Simulation summary

Q: What does HSE06 give for monoclinic Cu2HfTe3 (C2/m) ([100] axis strained uniaxially by -2.4%)?
A: The maximum distance from Te to its first-shell neighbors is 3.059 Å and the average transverse strain is 0.480 %.